Computed values

1. Mg2SSe (P-4m2), temperature: 300: Boltzmann equation in PBEsol mean κL at room temperature (BTE, PBEsol) 14.93 W/(m·K), lattice thermal conductivity along the least conductive direction at room temperature (BTE, PBEsol) 12.67 W/(m·K), lattice thermal conductivity anisotropy κ_max/κ_min at room temperature (PBEsol, BTE) 1.27, mean frequency-normalised phonon broadening at room temperature from Boltzmann transport with the PBEsol functional 0.90 %, κC/(κP + κC) at room temperature (PBEsol phonon BTE) 0.52 %
2. Ba2SrIr (Immm): the Boltzmann equation for a metal (r²SCAN, scaled by Ziman's formula, with PBEsol's spin-orbit correction) phonon-limited resistivity at 77 K from the Ziman formula (r2SCAN, including any spin-orbit correction) 10.63 uOhm cm
3. Ga2GeN4Zn (I-42m): DFT (r2SCAN) bulk modulus B 192 GPa
4. HfN4Ti4 (I4/m): r²SCAN, intrinsic part, bands filled at 300 K SHC for spin along the spin-current direction (r2SCAN) 71 ħ/e S/cm, intrinsic spin Hall conductivity calculated with r²SCAN -491 ħ/e S/cm